DFT results

hydroxylated MgO(111), with 13.1 bridging OH per nm², after replacing 13.1 OH per nm² by F, 0.92 nm² cell by r²SCAN+rVV10 (remark: from a provisional projection) → bond-averaged F-Mg ICOHP for added F atoms with Mg coordination number 3 -1.32 eV, ICOBI-derived mean bond order of F–Mg bonds formed by added F having 3 Mg in the first coordination shell 0.11